reactant adduct in the vapor-phase protolysis step MoO$_2$F$_2$ + N$_2$H$_4$ → MoO$_2$(NH$_2$NH)F + HF, spin singlet; PBE0-D3(BJ)//ωB97X-D3(BJ) (remark: not checked against measurements); enthalpy relative to the separated reactants at 298 K -96.8 kJ/mol
wurtzite Al$_{0.67}$Sc$_{0.33}$N doped with 12.5% B on the cation sites, σ = 0, single SQS configuration, Al$_{26}$Sc$_{16}$B$_6$N$_{48}$; r2SCAN+rVV10 (remark: not checked against measurements); a-axis lattice parameter 3.239 Å; c-axis length 4.891 Å
hydrogenated amorphous silicon carbonitride (SiCN:H) with 21% H (modelled as Si46N32C26H28), reaction Si-C + H2O → Si-OH + H-C of one molecule with one Si-C bond, lowest found in a search over such bonds; PBE0-D3(BJ) on r2SCAN+rVV10 geometries (remark: the same calculation in r2SCAN+rVV10 missed its lab check on reaction energies; the glass is a bond-switching model; this glass's gap and easiest reactions may be those of defects); overall reaction energy from the free gas molecule and guest-free glass to the product (negative if downhill) -1.75 eV
polar Pca2₁ phase of Hf$_{0.5}$Zr$_{0.5}$O$_2$ with 3.12 cat.% Ca and compensating vacancies on 1.56% of O sites, uniform cation-plane-crossing switching path through Pbcm (oxygen crosses), (001) film, ε$_{biax}$ = -1%, one quasirandom Zr$_{16}$Hf$_{15}$CaO$_{63}$ cell; PBEsol (remark: not checked against measurements); barrier height for polarization switching 147.6 meV per formula unit; energy difference between the reversed and initial states at fixed dopant positions 0.7 meV per formula unit; P$_{sp}$ (half the switching charge along c) 65.3 μC/cm2